Simulation summary

1. reaction Ru(Me-amd)2(CO)2* → Ru(CH3NC(CH3)NCH2)(Me-amd)(CO)2* + H* on Ru(10-15) precovered with 5.9 Al per nm², 1.69 nm² cell, Me-amd: N,N'-dimethylacetamidinate: optB88-vdW//rev-vdW-DF2 (remark: the same calculation in rev-vdW-DF2 missed its lab check on clean surfaces' barriers; it binds differently on the clean surface) transition-state destabilisation relative to the clean surface, both energies referenced to the gas (positive = less stable) 1.25 eV